DFT results

Crystal; Symmetry; Functional; Result
PuB2H8; #166; DFT-r2SCAN; "N_6d(EF) of Pu in states/(eV·Pu atom) 0.026; N_5f(EF) of Pu in states/(eV·Pu atom) 0.16; N_2p(EF) of B in states/(eV·B atom) 0.008; N_1s(EF) of H in states/(eV·H atom) 0.001"
intermetallic CuAu; #221; DFT-r2SCAN; "N_3d(EF) of Cu in states/(eV·Cu atom) 0.11; N_5d(EF) of Au in states/(eV·Au atom) 0.078"
CaAgAu4; F-43m; DFT-r2SCAN; "N_3d(EF) of Ca in states/(eV·Ca atom) 0.23; N_4d(EF) of Ag in states/(eV·Ag atom) 0.017; N_5d(EF) of Au in states/(eV·Au atom) 0.081"
intermetallic Mn2Pd4AlSn; #166; DFT-r2SCAN; "N_3d(EF) of Mn in states/(eV·Mn atom) 0.26; N_4d(EF) of Pd in states/(eV·Pd atom) 0.19; N_3p(EF) of Al in states/(eV·Al atom) 0.42; N_5s(EF) of Sn in states/(eV·Sn atom) 0.063; N_5p(EF) of Sn in states/(eV·Sn atom) 0.41"